Calculations on trimethyl(pyrrolidino)silane adsorbed on amorphous SiO2 with 4.1 Si-CH3 per nm² (associative (non-dissociative) adsorption at 0.69 nm⁻²) with HSE06-D3//r2SCAN+rVV10 (remark: not checked against measurements; one small patch, and a learned potential made the glass) yield a ΔE$_{ads}$ (negative means binding) of -0.78 eV.